[r²SCAN] Cs2ZrPCl in P-6m2: density = 3.442 g/cm³, mean distance to the nearest neighbour = 3.082 Å, lattice constant a = 4.450 Å, lattice constant c = 11.91 Å, mean distance from the Zr site to its 3 nearest neighbours = 2.569 Å
[GGA-PBE] Ba2ScNbO6 in P4/mmm: density = 5.858 g/cm³, mean distance to the nearest neighbour = 2.190 Å, lattice constant a = 4.146 Å, lattice constant c = 8.386 Å, mean distance from the Nb site to its 6 nearest neighbours = 2.032 Å
[GGA-PBEsol] BaB2ZrO6 in R-3: density = 4.428 g/cm³, mean distance to the nearest neighbour = 1.587 Å, lattice constant a = 5.170 Å, lattice constant c = 16.82 Å, mean distance from the Zr site to its 6 nearest neighbours = 2.074 Å
[GGA-PBE] Rb6PAs in P-6m2: density = 2.946 g/cm³, mean distance to the nearest neighbour = 3.527 Å, lattice constant a = 6.115 Å, lattice constant c = 10.77 Å, mean distance from the Rb site to its first shell of neighbours = 3.868 Å
[GGA-PBE] Mn2NiO3 in P-3m1: density = 5.849 g/cm³, mean distance to the nearest neighbour = 2.165 Å, lattice constant a = 3.121 Å, lattice constant c = 7.288 Å, mean distance from the Ni site to its 6 nearest neighbours = 2.153 Å
[GGA-PBE] Cd3HgSe2Te2 in P3m1: density = 6.003 g/cm³, mean distance to the nearest neighbour = 2.744 Å, lattice constant a = 4.530 Å, lattice constant c = 14.80 Å, mean distance from the Hg site to its 4 nearest neighbours = 2.838 Å
[r²SCAN] W2C in Pnnm: density = 16.84 g/cm³, mean distance to the nearest neighbour = 2.115 Å, lattice constant a = 4.686 Å, lattice constant b = 5.283 Å, lattice constant c = 3.026 Å, shortest distance from W to another atom = 2.115 Å; vs measured: W2C (hexagonal): density 17.34 g/cm³ (theoretical density)
[GGA-PBE] CdSnSbBi in R3m: density = 7.568 g/cm³, mean distance to the nearest neighbour = 3.070 Å, lattice constant a = 4.446 Å, lattice constant c = 21.60 Å, mean distance from the Cd site to its 7 nearest neighbours = 3.119 Å